MnNiSi [Pnma] by DFT-PBEsol => electronic density of states near the Fermi level (within about 0.4 eV) 0.500 states/eV per atom, spin polarization P close to the Fermi level -39.33 %, max. atomic spin moment m_s 2.601 Bohr magnetons
NbS₇SeW₃ [P3m1], uniaxially strained by -0.8% along [112̄0] by r²SCAN+D3(BJ) => electronic density of states near the Fermi level (within about 0.4 eV) 0.201 states/eV per atom, elastic strain energy 0.890 meV per atom, tension-positive uniaxial stress -1.776 GPa
MoS₈Sn₂W [Pmm2], biaxial ε_∥ = -3%, (100) plane by rVV10 => electronic density of states near the Fermi level (within about 0.4 eV) 0.350 states/eV per atom, elastic strain energy 10.82 meV per atom, average in-plane stress (tensile positive) -2.997 GPa
β-Ag2Te [P21/c] by SCAN (remark: doubtful) => electronic density of states near the Fermi level (within about 0.4 eV) 0.059 states/eV per atom
CrF₁₂K₄Pt [R3̄m], biaxial ε_∥ = +1.5%, (0001) plane by DFT-r2SCAN (remark: doubtful) => electronic density of states near the Fermi level (within about 0.4 eV) 0.209 states/eV per atom, spin polarization P close to the Fermi level 89.73 %
S₇SeTi₂V₂ [P3m1], cell parameters taken from V₂Sn₂S₇Se by PBE+D3(BJ) => electronic density of states near the Fermi level (within about 0.4 eV) 0.507 states/eV per atom, spin polarization P close to the Fermi level 59.71 %, max. atomic spin moment m_s 1.078 Bohr magnetons
Ni5AuZn6 [Pmmm], +3% biaxial strain in the (100) plane, other dimensions held by DFT-PBE => electronic density of states near the Fermi level (within about 0.4 eV) 0.417 states/eV per atom, elastic strain energy 20.13 meV per atom, average in-plane stress (tensile positive) 7.656 GPa
C₂GeTa [P6₃mc] by revPBE => electronic density of states near the Fermi level (within about 0.4 eV) 0.294 states/eV per atom
CaMg14Zr [P-6m2] by DFT (LDA) => electronic density of states near the Fermi level (within about 0.4 eV) 0.567 states/eV per atom
Cd3Sn5Se8 [Fmm2] by rev-vdW-DF2 (remark: doubtful) => electronic density of states near the Fermi level (within about 0.4 eV) 0.216 states/eV per atom
MoNbS₈W₂ [P6̄m2] by PBE+D3(BJ) (remark: doubtful) => electronic density of states near the Fermi level (within about 0.4 eV) 0.186 states/eV per atom
CoAg2Al3 [P3m1], spins ferromagnetic by BLYP => electronic density of states near the Fermi level (within about 0.4 eV) 0.562 states/eV per atom, spin polarization P close to the Fermi level -28.99 %, max. atomic spin moment m_s 1.021 Bohr magnetons
Hf₄N₇Ti₃ [C2/m], uniaxially strained by -2% along [010] by DFT-r2SCAN => electronic density of states near the Fermi level (within about 0.4 eV) 0.354 states/eV per atom, elastic strain energy 6.178 meV per atom, tension-positive uniaxial stress -9.157 GPa
TaSiC2 [P3m1] by AM05 => electronic density of states near the Fermi level (within about 0.4 eV) 0.221 states/eV per atom
Mo₃ReS₈ [Imm2], at p = 2 GPa by DFT-PBE => electronic density of states near the Fermi level (within about 0.4 eV) 0.240 states/eV per atom
CrMo₇N₈ [P3m1] by BLYP (remark: doubtful: the average over energy may be far from the value at the Fermi level itself, and can even change the other way) => electronic density of states near the Fermi level (within about 0.4 eV) 0.457 states/eV per atom
C₄Mo₃Si₂Ti₃ [P3m1] by TPSS => electronic density of states near the Fermi level (within about 0.4 eV) 0.486 states/eV per atom
Ca₃FeN₃ [P6₃/m], biaxial ε_∥ = +0.5%, (0001) plane by AM05 => electronic density of states near the Fermi level (within about 0.4 eV) 0.329 states/eV per atom, max. atomic spin moment m_s 1.729 Bohr magnetons
Te [C2/m] by PBE+D3 => electronic density of states near the Fermi level (within about 0.4 eV) 0.549 states/eV per atom, energy per atom referenced to the P3121 structure 25.64 meV per atom
C₂TaZr [Pmm2] by DFT-PBE => electronic density of states near the Fermi level (within about 0.4 eV) 0.271 states/eV per atom
MoN₂Nb [P6̄] by rSCAN => electronic density of states near the Fermi level (within about 0.4 eV) 0.453 states/eV per atom
C₆HfNbTa₄ [P3m1], uniaxially strained by -1.2% along [112̄0] by DFT-PBE => electronic density of states near the Fermi level (within about 0.4 eV) 0.296 states/eV per atom
Ag₃Al₄Au₃La₂ [Amm2] by r²SCAN+D3(BJ) => electronic density of states near the Fermi level (within about 0.4 eV) 0.406 states/eV per atom
S₅Se₃SnTaW₂ [P3m1], biaxial ε_∥ = +0.8%, (0001) plane by rev-vdW-DF2 (remark: doubtful: the result may owe much to the strain of another method's geometry) => electronic density of states near the Fermi level (within about 0.4 eV) 0.327 states/eV per atom